Calculated properties

Crystal & Space group & Functional & Calculated band gap [eV] \\
\hline
CaPbSnHfO6 & Pmm2 & DFT-PBEsol & 3.3 \\